Simulation summary

DFT-r2SCAN gives AuGaS2 in R-3m, no. 166 (600 K) a median mean free path of heat carriers of 23 nm, a thermal-conductivity-weighted median phonon group velocity of 2.8 km/s and a median τph (heat carriers) of 7.5 ps.
DFT-r2SCAN gives Ga3O3(PO4) in R3m, no. 160 (300 K) a median mean free path of heat carriers of 34 nm, a thermal-conductivity-weighted median phonon group velocity of 3.4 km/s and a median τph (heat carriers) of 10 ps.